DFT results

HLE16 gives monoclinic zinc antimonate in C2/m, No. 12 an electron effective mass m* of 0.33 mₑ. rVV10 gives monoclinic C2H12Ga2N2 in P21/c, No. 14 (at 4 GPa) an electron effective mass m* of 1.43 mₑ. r2SCAN+D3(BJ) gives triclinic C40H24S2 in P-1, No. 2 (at 2 GPa) an electron effective mass m* of 0.58 mₑ. r2SCAN+D3(BJ) gives hexagonal Al2SeS in P-6m2, No. 187 an electron effective mass m* of 0.51 mₑ. GGA-PBEsol gives tetragonal BeCd4S5 in I-4, No. 82 (ε_biax = +2.25% in the (001) plane, all other strains zero) an electron effective mass m* of 0.15 mₑ. vdW-DF-cx gives monoclinic MgZn2Cl6 in C2/m, No. 12 (-1.5% equibiaxial strain in (001)) an electron effective mass m* of 0.45 mₑ. GGA-PBEsol predicts that rhombohedral Al7P4Sb3 in R3, No. 146 (-3% equibiaxial strain in (11-20)) has an electron effective mass m* of 0.31 mₑ. DFT-LDA predicts that rhombohedral CAtN in R3m, No. 160 (keeping the CIN lattice) (remark: doubtful) has an electron effective mass m* of 0.78 mₑ. r²SCAN gives tetragonal K5AgO2Se in P4/mmm, No. 123 (keeping the K5AgO2Po lattice) an electron effective mass m* of 0.59 mₑ. r²SCAN predicts that trigonal NaCuBrI in P3m1, No. 156 has an electron effective mass m* of 0.25 mₑ. vdW-DF3-opt2 predicts that rhombohedral Rb2KCu3P2 in R-3m, No. 166 has an electron effective mass m* of 0.45 mₑ. r²SCAN predicts that orthorhombic BaBiCuTe2Se in Cmc21, No. 36 has an electron effective mass m* of 0.20 mₑ. r²SCAN predicts that Ag3AsO3 in R3c (+0.75% biaxial strain in the (0001) plane) has an electron effective mass m* of 1.07 mₑ. r2SCAN+D3(BJ) predicts that triclinic TiSOCl6 in P-1, No. 2 (remark: doubtful) has an electron effective mass m* of 3.12 mₑ. r2SCAN+rVV10 gives monoclinic NiPdSn2S6 in Cm, No. 8 an electron effective mass m* of 0.47 mₑ. GLLB-SC gives t-hafnium(IV) oxide (uniaxial [110] strain of -0.8%) an electron effective mass m* of 0.98 mₑ.